First-principles data

ωB97X-D3(BJ) gives gas-phase silyl group transfer between ZrF₄ and Si₂H₆ producing Zr(SiH₃)F₃ and SiH₃F a length of the reacting Zr–F bond in the first reactant of 1.90 Å, a first-reactant Mayer bond order for the Zr–F bond that undergoes reaction of 0.92, a Hirshfeld charge of Zr in the first reactant of 1.06 e, a Si–Si distance of the second reactant's reacting bond of 2.33 Å, a Si-Si Mayer bond order (reacting bond, second reactant) of 0.95 and a Hirshfeld atomic charge of Si at the reaction center in reactant 2 of 0.2 e.
ωB97X-D3(BJ) predicts that the transition state of the gas-phase insertion ZrF4 + SiH2 → Zr(SiH2F)F3 (singlet path, step 2 of 2) has a d(Zr–F) for the bond broken by the reaction of 2.79 Å, a bond order (Mayer) of the Zr–F bond broken on going from reactants to products of 0.09, a r(Zr–Si) for the bond made in the reaction of 2.67 Å, a zirconium-silicon bond order from Mayer analysis for the bond that the reaction forms of 0.89, a r(Si–F) for the bond made in the reaction of 1.66 Å and a silicon-fluorine bond order from Mayer analysis for the bond that the reaction forms of 0.92.
ωB97X-D3(BJ) predicts that an intermediate of the gas-phase insertion ZrF4 + SiCl2 → Zr(SiCl2F)F3 (singlet, with both the old and the new bonds) has a d(Zr–F) for the bond broken by the reaction of 2.30 Å, a bond order (Mayer) of the Zr–F bond broken on going from reactants to products of 0.24, a r(Zr–Si) for the bond made in the reaction of 3.14 Å, a zirconium-silicon bond order from Mayer analysis for the bond that the reaction forms of 0.04, a r(Si–F) for the bond made in the reaction of 1.73 Å and a silicon-fluorine bond order from Mayer analysis for the bond that the reaction forms of 0.78.